Calculated properties

According to r²SCAN, titanium impurity at the CSL Σ9 (114)[11̄0] symmetric tilt boundary in fcc copper (on a Cu site at a distance of 1.0 Å from the grain boundary plane, 1 solute atom per 1.08 nm² of boundary) (remark: this method missed its lab check) has a ΔE_seg (bulk Cu substitutional reference, negative = exothermic segregation) of -0.06 eV.